Calculated properties

At the r2SCAN level, the Sc4GaTe (001) surface [Pnma, #62] shows a work function Φ of 3.31 eV. According to r2SCAN, the Sc6Co5 (100) surface [Immm, #71] has a work function Φ of 3.94 eV.